DFT results

Sb2SO6 (C2/c) (biaxially strained by -0.75% in the (010) plane) was studied in GLLB-SC, where its computed minimum direct band gap equals 5.416 eV.